{"formula": "Ag-Au-Al compound Ag2AuAl", "sg": "P4/mmm, No. 123", "xc": "DFT-HSE06", "remark": "doubtful: it includes the strain energy of another functional's geometry", "ΔHf [eV/atom]": -0.06}
{"formula": "Ag-Ga compound AgGa", "sg": "Pm-3m, No. 221", "xc": "rSCAN", "ΔHf [eV/atom]": 0.11}
{"formula": "GaNbO4 (gallium niobium oxide)", "sg": "P1, No. 1", "case": "P1 order with 65% unlike pairs", "xc": "MACE-MPA-0 (machine-learned potential)", "ΔHf [eV/atom]": -2.39}
{"formula": "K2TiWN4 (potassium titanium tungsten nitride)", "sg": "I-4, No. 82", "xc": "MACE-MPA-0 (machine-learned potential)", "ΔHf [eV/atom]": -0.86}
{"formula": "Rb2BaSn2Se4 (rubidium barium tin selenide)", "sg": "C2/m, No. 12", "xc": "SG4", "remark": "doubtful: it includes the strain energy of another functional's geometry", "ΔHf [eV/atom]": -1.02}
{"formula": "CrFe3", "sg": "P-6m2", "xc": "DFT-r2SCAN", "remark": "doubtful: it includes the strain energy of another functional's geometry", "ΔHf [eV/atom]": 0.67}
{"formula": "BaNa2GeSSe3", "sg": "Cmm2", "xc": "PET-OMAD-S (machine-learned potential)", "ΔHf [eV/atom]": -1.11}
{"formula": "Fr2CuF5 (francium copper fluoride)", "sg": "P4/mmm, No. 123", "xc": "DFT-r2SCAN", "ΔHf [eV/atom]": -2.38}
{"formula": "Ni-Al compound Ni7Al", "sg": "I4/mmm, No. 139", "xc": "MS0", "remark": "doubtful: it includes the strain energy of another functional's geometry", "ΔHf [eV/atom]": -0.23}
{"formula": "La2NAs", "sg": "P4/nmm, No. 129", "xc": "DFT-HSE06", "remark": "doubtful: it includes the strain energy of another functional's geometry", "ΔHf [eV/atom]": -1.56}
{"formula": "ScTiNi", "sg": "P-62m", "xc": "optB86b-vdW", "remark": "doubtful: it includes the strain energy of another functional's geometry", "ΔHf [eV/atom]": -0.34}
{"formula": "In-Hf-Rh compound In3HfRh8", "sg": "P3m1, No. 156", "xc": "PET-MAD-S 1.6 (machine-learned potential)", "ΔHf [eV/atom]": -0.28}
{"formula": "Zr4Pt2NiPd", "sg": "P1", "case": "P1 order with 56% unlike pairs", "xc": "PET-OMat-S (machine-learned potential)", "ΔHf [eV/atom]": -0.85}
{"formula": "Ti4CoSe8 (titanium cobalt selenide)", "sg": "C2/m, No. 12", "xc": "PET-OMat-S (machine-learned potential)", "ΔHf [eV/atom]": -1.02}
{"formula": "Pb2MgZnS4 (lead magnesium zinc sulfide)", "sg": "Pmmm, No. 47", "xc": "BLYP", "remark": "doubtful: it includes the strain energy of another functional's geometry", "ΔHf [eV/atom]": -0.61}
{"formula": "Ga2NP", "sg": "Pmn21, No. 31", "xc": "DFT-HSE06", "ΔHf [eV/atom]": -0.31}
{"formula": "SrCaW2O8 (strontium calcium tungsten oxide)", "sg": "I-4, No. 82", "xc": "DFT-r2SCAN", "ΔHf [eV/atom]": -2.87}
{"formula": "MgPdBN", "sg": "P4/nmm", "xc": "PET-OMat-S (machine-learned potential)", "ΔHf [eV/atom]": -0.59}
{"formula": "stishovite (SiO2)", "sg": "P42/mnm", "xc": "MACE-MPA-0 (machine-learned potential)", "ΔHf [eV/atom]": -2.78, "expt.": "formation enthalpy = -874.4 kJ/mol (stishovite, 298 K)"}
{"formula": "Co-Ag-Cu compound Co6AgCu", "sg": "C2/m, No. 12", "xc": "DFT-r2SCAN", "remark": "doubtful: it includes the strain energy of another functional's geometry", "ΔHf [eV/atom]": 0.22}
{"formula": "ScAlO3", "sg": "P63/mmc", "xc": "WC", "remark": "doubtful: it includes the strain energy of another functional's geometry", "ΔHf [eV/atom]": -2.97}
{"formula": "AgBiTe2 (silver bismuth telluride)", "sg": "I-42d, No. 122", "xc": "DFT-r2SCAN", "ΔHf [eV/atom]": -0.07}
{"formula": "CoAl6Ge2", "sg": "P-62c", "xc": "MACE-MPA-0 (machine-learned potential)", "ΔHf [eV/atom]": -0.01}
{"formula": "Ru-Pt-Ag-Ir compound RuPt2AgIr4", "sg": "R-3m, No. 166", "xc": "GAM", "remark": "doubtful: it includes the strain energy of another functional's geometry", "ΔHf [eV/atom]": 0.50}
{"formula": "Sr5CaMg4", "sg": "P4/mmm", "xc": "PET-OMat-S (machine-learned potential)", "ΔHf [eV/atom]": -0.03}
{"formula": "In5AlSb6 (indium aluminum antimonide)", "sg": "Pm, No. 6", "xc": "PET-MAD-S 1.6 (machine-learned potential)", "ΔHf [eV/atom]": -0.24}
{"formula": "KTl2TaSe4 (potassium thallium tantalum selenide)", "sg": "I-42m, No. 121", "xc": "GAM", "ΔHf [eV/atom]": -0.64}
{"formula": "Co-Pt-Cu-Al compound CoPtCuAl3", "sg": "Pmm2, No. 25", "xc": "DFT-HSE06", "remark": "doubtful: it includes the strain energy of another functional's geometry", "ΔHf [eV/atom]": -0.34}
{"formula": "Ta-Pt-Cu compound TaPtCu2", "sg": "Pmmn, No. 59", "xc": "DFT (LDA)", "remark": "doubtful: it includes the strain energy of another functional's geometry", "ΔHf [eV/atom]": -0.26}
{"formula": "Mg-Zn-La-In compound MgZnLa2In2", "sg": "Cmme, No. 67", "xc": "DFT (LDA)", "remark": "doubtful: it includes the strain energy of another functional's geometry", "ΔHf [eV/atom]": -0.32}
{"formula": "SrY2Cl8 (strontium yttrium chloride)", "sg": "P4/mmm, No. 123", "xc": "DFT-r2SCAN", "ΔHf [eV/atom]": -2.58}
{"formula": "CsRb2I3Br6", "sg": "C2/m", "xc": "mBEEF", "remark": "doubtful: it includes the strain energy of another functional's geometry", "ΔHf [eV/atom]": -1.21}